[r2SCAN] Ca4PdPt in P4/mmm: absorption cross section per unit volume of a small sphere in water from 400 to 700 nm = 45 μm²/μm³, absorption cross section per unit volume of a small sphere in water from 700 to 1350 nm = 4.5 μm²/μm³
[r2SCAN] Au3Mg in I4/mmm: density of states at the Fermi level = 0.24 per eV per atom
[HSE06] CoY7Cl12 in R-3: theoretical direct band gap = 0.79 eV, theoretical Eg (with SOC) = 0.79 eV
[r2SCAN] Ag4ScCa3 in P4/mmm: reflectance at 450 nm = 47 %, reflectance at 550 nm = 60 %, reflectance at 633 nm = 66 %, reflectance at 650 nm = 65 %